Simulation summary

Crystal; Space group; Case; Method; Remark; Result
Ba2LaTaO6; R-3, No. 148; +3% biaxial strain in the (0001) plane; PBE; -; lowest ω_opt(Γ) (< 0 if imaginary) 72.48 cm⁻¹
Sr2LaRuO6; R-3; +3% biaxial strain in the (11-20) plane; PBE; doubtful; hole effective mass (harmonic mean over directions) 2.949 m₀
CdSnO2; P4/nmm, No. 129; at 1.5 GPa; SCAN; -; DOS within ~0.2 eV of E_F 0.170 states/eV per atom
Ruddlesden-Popper Sr2HfO4; I4/mmm; -; SCAN; -; hole effective mass (harmonic mean over directions) 1.513 m₀
Ge2Sb2Se5; Cm, No. 8; +0.8% biaxial strain in the (010) plane; MACE-MPA-0 (machine-learned potential); -; "ΔE vs. the undeformed cell 7.844 meV per atom; avg. in-plane stress (+ = tension) 0.755 GPa"
CsCl-type GdAg; -; -; r2SCAN; -; "DOS within ~0.2 eV of E_F 1.057 states/eV per atom; Fermi velocity averaged over the Fermi surface 4.250 10⁵ m/s; electron spin polarization in an energy window around E_F 26.68 %; largest local spin magnetic moment μ_spin 7.266 μ_B"
Pb2ZrSnS6; Cm; -; r2SCAN; -; "calculated density 4.882 g/cm³; average nearest-neighbor distance 2.480 Å; unit-cell parameter a 12.26 Å; unit cell dimension b 8.712 Å; unit-cell edge length c 5.221 Å; β (conventional cell) 94.83 °"
ordered SnS1.5Se0.5; -; nanosheet; PBE; -; "average nearest-neighbor distance 2.618 Å; vertical height h between the lowest and highest atoms 3.104 Å; unit-cell parameter a 3.738 Å; unit cell dimension b 6.467 Å; mean bond length between the Sn site and its 6 nearest neighbours 2.632 Å"